Calculated properties

Calculations on an O atom (bonded to 2 In, 1 Ga and 1 Zn at 1.84 to 2.20 Å) in amorphous InGaZnO4 quenched at 270 K/ps (defect-free, quenched sample 7) with HSE06 on r²SCAN geometries (remark: such values missed their lab check; a learned potential made the glass) yield a ¹⁷O quadrupole coupling constant (C_Q) of 3.19 MHz.